| Formula | Space group | Case | Method | Density of states within about 0.2 eV of the Fermi level [states/eV per atom] |
|---|---|---|---|---|
| ordered Sn₀.₅Si₀.₁₂₅Ge₀.₃₇₅ | #160 | uniaxial strain ε = -0.75% along [0001] | HLE17 | 0.090 |